Q: What does r2SCAN give for LaMgRu (P-62m)?
A: The spectral width of the hyperbolic regime is 0.00 eV and the average imaginary part of the interband relative permittivity (800–2500 nm) is 50.